Simulation summary

With r²SCAN, we obtain for NaAlSe2O8 [C2/m] a low-frequency dielectric constant of 7.
Calculations on BiTaLi2O6 [R3, no. 146] ((0001)-plane biaxial strain: +1.5%) with r²SCAN yield a low-frequency dielectric constant of 31.
Calculations on NaK3Rb2Cs2S4 [Fmm2, no. 42] with GGA-PBEsol yield a low-frequency dielectric constant of 11.
With GGA-PBEsol, we obtain for KCsMg2As2 [P4mm] (remark: doubtful) a low-frequency dielectric constant of 12.